Computed values

compound  symmetry  functional  result
VN2O7  P21/c  r2SCAN+U+rVV10  calculated least direct gap 1.41 eV
(110)-oriented orthorhombic CdSe2TeZn2 surface  Cmc21, no. 36  r2SCAN+rVV10  ionization energy 5.81 eV
monoclinic Al2MnS5V  Pm, no. 6  r2SCAN meta-GGA  density 2.99 g/cm³; energy above competing phases 33 meV/atom; cohesive energy 4.54 eV/atom
tetragonal O6PtV2  P42/mnm, no. 136  r2SCAN meta-GGA  magnetic moment 0.00 μB per atom